DFT results

AgPS in Pnma, at 4.5 GPa; LDA; computed energy gap: 0.00 eV